Simulation summary

## Cu [Fm-3m, cubic], solute Ge on the (111) surface, unreconstructed vicinal (332) surface, close-packed B-type steps (triangular microfacet), terrace width 11.7 Å, one Ge atom per 7.6 Å of step length
RPBE on rescaled PBEsol geometries results
remark: the same calculation in r2SCAN+rVV10 missed its lab check; sensitive to the k-mesh
energetic preference for the best step site over the best terrace site (positive for accumulation at steps): 0.15 eV
change in step formation energy per unit length when Ge moves from a terrace site to a step site: -19 meV/Å
base-10 logarithm of the occupation of the most favourable step site relative to the most favourable terrace site (dilute Boltzmann approximation, 25 °C): 2.5
base-10 logarithm of the occupation of the most favourable step site relative to the most favourable terrace site (dilute Boltzmann approximation, 200 °C): 1.5
base-10 logarithm of the occupation of the most favourable step site relative to the most favourable terrace site (dilute Boltzmann approximation, 400 °C): 1.1